We ran r2SCAN+D3(BJ) on ordered WSe1.75Te0.25 (Pm) (under biaxial strain of -1.6% in the (001) plane) and found that its energy relative to the unstrained cell is 8.090 meV/atom and its mean in-plane stress, positive in tension is -3.859 GPa.
We ran GGA-PBEsol on ordered ZnS0.5Se0.5 (P3m1) (under biaxial strain of +1.5% in the (0001) plane) and found that its energy relative to the unstrained cell is 3.690 meV/atom and its mean in-plane stress, positive in tension is 2.027 GPa.